DFT results

formula	symmetry	theory	volume per atom [Å3/atom]
Cd4PbS5	#139	PBEsol	21.0